When a neutral Ga antisite on the Cu site (next to 8 Cu and 4 Ga) in AuCu5Ga2 in I4/mmm (supercell of 32 atoms) is calculated with optPBE-vdW, the DOS within ~0.4 eV of EF is 0.298 states/eV per atom.
We ran DFT-PBEsol on substitutional Hf on the Ba site in barium nickelate in P6_3mc (site fraction 1/6) and found that its net μ_spin per cell is 2 μ_B and its largest atomic spin magnetic moment is 0.474 μ_B.
When substitutional Ge on the Si site in Co3Si in I4/mcm (site fraction 1/8) is calculated with DFT-PBEsol, the DOS within ~0.4 eV of EF is 1.310 states/eV per atom, the spin polarization near the Fermi level is -26.33 %, the net μ_spin per cell is 15.69 μ_B and the largest atomic spin magnetic moment is 0.790 μ_B.
We ran DFT-r2SCAN on NbRhCoGa in F-43m (remark: doubtful: it includes the strain energy of another functional's geometry) and found that its E_f is -0.5 eV/atom.
When a (110) thin film of Cs2LiFeCl6 (approximately 14 Å thick, with Br on the outermost Cl sites) is calculated with DFT-HSE06, the calculated E_gap is 1.3 eV.
When NiIrCu12 in P-1 is calculated with vdW-DF3-opt1, the DOS within ~0.4 eV of EF is 0.538 states/eV per atom.
When CmPt2 in Fd-3m is calculated with DFT-PBEsol, the unit-cell parameter a is 7.629 angstrom.
When the (110) surface of M-type yttrium tantalate (film thickness 14.2 Å) is calculated with DFT-HSE06, the EA is 1.0 eV.
When the (11-20) surface of NaLiCuF6 in P312 (7.5 Å film) is calculated with DFT-HSE06, the ionization energy is 9.0 eV.
When Y3Ga2Ge2 in C2/m is calculated with DFT-r2SCAN, the DOS within ~0.4 eV of EF is 0.506 states/eV per atom, the GH is 50.07 GPa, the Hill Young's modulus EH is 124.4 GPa, the Poisson's ratio νH in the Hill approximation is 0.242, the longitudinal sound speed in the polycrystalline material is 4.989 km/s and the speed of sound (shear waves, polycrystal) is 2.910 km/s.
When TiCoNiGa in F-43m is calculated with AM05, the DOS within ~0.2 eV of EF is 0.922 states/eV per atom, the average Fermi velocity is 2.504 10⁵ m/s and the largest atomic spin magnetic moment is 0.000 μ_B.
When AuAlS2 in P42/m is calculated with DFT-r2SCAN, the electron band mass is 0.58 m₀.
We ran DFT-PBEsol on a neutral Y vacancy (14-fold site) in Y8Ru in P-62m (27-atom cell, Y-rich) and found that its ΔEf is 2.6 eV.
When Au3Cu in Cmmm is calculated with DFT-r2SCAN, the DOS within ~0.4 eV of EF is 0.267 states/eV per atom.
We ran DFT-r2SCAN on the (100) surface of LaPdAgSn2 in P4/nmm (9.1 Å film) and found that its average nearest-neighbor distance is 2.799 angstrom, its geometric slab thickness excluding atomic radii is 7.423 angstrom and its minimum atomic pair distance r_min is 2.594 angstrom.
When the (10-11) surface of MgIn6Sn2 in P-3m1 (film thickness 8.2 Å) is calculated with DFT-PBEsol (remark: doubtful), the DOS within ~0.2 eV of EF is 0.433 states/eV per atom.
We ran DFT-HSE06 on the (001) surface of Sc3Hf2N4 in C2/m (13.4 Å film) and found that its DOS within ~0.2 eV of EF is 0.374 states/eV per atom.
We ran r²SCAN+D3(BJ)-ATM on the (001) surface of Ti2Nb3N5 in C2/m (film thickness 4.8 Å) and found that its DOS within ~0.2 eV of EF is 0.485 states/eV per atom.
We ran DFT-r2SCAN on the (0001) surface of Fe2Co3 in R-3m (film thickness 12.1 Å) and found that its net magnetic moment μ is 2.3 μB per atom.
When AlInGa4SeS5 in Cm is calculated with r²SCAN+rVV10 (remark: doubtful: it includes the strain energy of another functional's geometry), the mixing enthalpy with respect to Cm In2Ga4SeS5 and Cm Al2Ga4SeS5 is -0.971 meV per atom.
When the (11-20) surface of LaAuGe in P-6m2 (4.4 Å film) is calculated with PET-MAD-S 1.6 (machine-learned potential), the surface energy σ is 1.2 J/m2.
When substitutional Pt on the Cu site in alpha-copper indium diselenide (site fraction 1/8) is calculated with DFT-r2SCAN, the substitution energy E_sub is 1.5 eV.
We ran DFT-HSE06 on substitutional Ag on the Hg site in SrHgAs2O7 in P-1 (site fraction 1/4) and found that its calculated ε(lowest unoccupied) − ε(highest occupied) is 2.168 eV, its net μ_spin per cell is 1 μ_B and its largest atomic spin magnetic moment is 0.562 μ_B.
When SrPb2SnO in P4/mmm is calculated with DFT-PBEsol, the B0 is 57 GPa.